First-principles data

IrGe (P213)
functional: HISS
incompressibility: 256 GPa

LaGdGa2Al6 (Amm2)
functional: PBEsol
incompressibility: 77 GPa

MgAu4Sn (F-43m)
functional: HSE06
incompressibility: 105 GPa

Cd2V2O7 (C2/m)
functional: r²SCAN
incompressibility: 95 GPa

ordered Li₃As₀.₅P₀.₅ (#164), 2/2 superlattice
functional: PET-OMat-S (machine-learned potential)
incompressibility: 37 GPa

ZnCuAgSiTeSe₃ (#1)
functional: PET-OMat-S (machine-learned potential)
incompressibility: 52 GPa

ordered In₀.₅Al₀.₅BN₂ (#6)
functional: PET-OMAD-S (machine-learned potential)
incompressibility: 235 GPa

ordered In₀.₂Ga₀.₈P₀.₆As₀.₄ (#119)
functional: GFN1-xTB (tight binding)
incompressibility: 65 GPa

In₃Co₂Ti₃ (#189)
functional: MACE-MPA-0 (machine-learned potential)
incompressibility: 122 GPa

CaAl2S4 (R-3m)
functional: MACE-MPA-0+D3(BJ) (machine-learned potential)
incompressibility: 37 GPa

AuAg₃V (#63)
functional: SevenNet-0 (machine-learned potential)
remark: not the ground state
incompressibility: 119 GPa

HfZrSe2Te2 (Pm)
functional: rVV10
incompressibility: 31 GPa

Al₇As₄Sb₃ (#160)
functional: PET-OMat-S+D3(BJ) (machine-learned potential)
incompressibility: 63 GPa

Rh₂LaB₂N (#139)
functional: PBEsol
incompressibility: 217 GPa

ordered Cd₁.₅Hg₀.₅MnTe₃ (#156)
functional: PBEsol
remark: not the ground state
incompressibility: 42 GPa

Pb₃BiZr₄La₄ (#107)
functional: PBEsol
incompressibility: 65 GPa